Calculated properties

Formula  Symmetry  System  Method  Remark  Magnetization M [μB per atom]
V<sub>4</sub>O<sub>2</sub>HF<sub>7</sub>  P1  -  GGA-PBEsol  -  0.57
β-USi2  P6/mmm  (11-20) surface, 6.0 Å film  PBEsol+SOC  doubtful: differences from other cells or methods may come from unequal k-meshes, smearings or other settings  0.53
CrLiRb<sub>2</sub>I<sub>6</sub>  -  (10-10)-oriented film, approximately 14 Å thick, indexed in the ordered unit cell, with Cl on the outermost I sites  SOGGA  -  0.30
FeRh4AuGa2  P4/mmm  -  HSE12s  doubtful: it relaxed to a cell whose proportions differ from the given one's by over 8%  0.67